First-principles data

Q: What does DFT (r2SCAN) give for Ag2PS3 in P21/c?
A: The elastic shear modulus is 12 GPa and the modulus of elasticity is 32 GPa.